tetragonal barium bismuth oxide Ba6Bi3O2 (space group #139) by r2SCAN+rVV10 -> ΔE for the lowest-energy site swap of two unlike atoms 1.56 eV
NiRhGa (space group C2/m) by r2SCAN meta-GGA -> ΔE for the lowest-energy site swap of two unlike atoms -0.02 eV
Na3AlAs2 (space group Ibam) by r2SCAN meta-GGA -> ΔE for the lowest-energy site swap of two unlike atoms 1.53 eV
orthorhombic LuNi intermetallic (space group #62) by r2SCAN meta-GGA (remark: another defect is cheaper) -> ΔE for the lowest-energy site swap of two unlike atoms 4.25 eV